Simulation summary

## (0001) face of low quartz (α-SiO2), terminated by geminal silanols at 9.7 per nm², Si atom (in Cl5Si2; bonded to 2 Cl and Si, and to O of the surface) of the adsorbed product of the step O-H* + Si2Cl6 → O-Si(SiCl3)Cl2* + HCl (SiCl3 = trichlorosilyl), coverage 0.70 × 10¹⁴ cm⁻²
r²SCAN+rVV10 results
remark: the product may have lower forms
Si–Cl bond length: 2.03 angstrom
bond length d(Si-Si): 2.34 angstrom
Si–O(surf) bond length: 1.63 angstrom
vertical offset Δz from the highest non-H atom of the pre-adsorption surface: 1.7 angstrom

## hydroxylated α-Al2O3 (0001) facet with bridge-bonded OH at a surface concentration of 15.3/nm², Si atom (in Cl4Si2; bonded to Cl and Si, and to 2 O of the surface) of the adsorbed product of the step O-H* + O-Si(SiCl3)Cl2* → (O)2Si(SiCl3)Cl* + HCl (earlier: Si2Cl6 binds at O-H and loses Cl as HCl; SiCl3 = trichlorosilyl), coverage 0.73 × 10¹⁴ cm⁻²
r²SCAN+rVV10 results
remark: the product may have lower forms
Si–Cl bond length: 2.09 angstrom
bond length d(Si-Si): 2.37 angstrom
minimum adsorbate–substrate bond length d(Si–O): 1.61 angstrom
d_max(Si–O) to the surface: 1.63 angstrom
vertical offset Δz from the highest non-H atom of the pre-adsorption surface: 1.2 angstrom